Calculated properties

gaseous FeH2(CO)4, name: tetracarbonyldihydridoiron by ωB97X-D3(BJ) => Hirshfeld charge on the Fe atom -0.08 e, Hirshfeld charge on each H atom -0.03 e, least positive Hirshfeld charge on one carbonyl ligand 0.03 e, most positive Hirshfeld charge on one carbonyl ligand 0.04 e
gaseous FeF(CO)3, name: tricarbonylfluoroiron by ωB97X-D3(BJ) (remark: a ground state's spin is unsure) => Hirshfeld charge on the Fe atom 0.15 e, Hirshfeld charge on the F atom -0.35 e, Hirshfeld charge on each carbonyl ligand 0.07 e, Hirshfeld spin population on the Fe atom 2.76, Hirshfeld spin population on the F atom 0.16, Hirshfeld spin population on each carbonyl ligand 0.03